Calculated properties

Task: estimate the DFT (r2SCAN) result for C6H22F4N2Sn in No. 2 (remark: doubtful).
Answer: orientationally averaged effective hole mass (harmonic average) 6.119 mₑ